Simulation summary

compound & space group & functional & average volume per atom [Å3/atom] \\
\hline
Re$_2$STe$_3$ & P3m1 & optB88-vdW & 24.5 \\